First-principles data

Sc on Hf's site near the interface of monoclinic HfO2(001) on amorphous SiO2, 1.1 Å into the monoclinic HfO2 from interface 2, at a site bonded to 7 O / hybrid DFT (HSE06) (remark: one site in one model; a metastable level; this method missed its lab check) / trap level E$_{t}$(0/-1) above E$_{V}$ of monoclinic HfO$_{2}$: 1.28 eV / (0/-1) CTL below the CBM of m-HfO$_{2}$: 4.41 eV / thermodynamic charge-state transition energy (0/-1) measured from the valence band top of amorphous SiO$_{2}$: 1.88 eV / trap depth below the conduction band of amorphous SiO$_{2}$, 0/-1 transition: 5.59 eV